Calculations on Mn in dilute solid solution in tetragonal Al3 Ti1 (space group I4/mmm, tetragonal) with r²SCAN (remark: it replaces Ti) yield a heat of solution at saturation of 0.44 eV, a change of volume of -3.3 Å³ per solute atom and a solute moment of 3.2 μB. With r²SCAN, we obtain for a dilute S solute in NbVP (space group Pnma) (remark: it replaces P) a heat of solution at saturation of 0.59 eV and a change of volume of -0.8 Å³ per solute atom.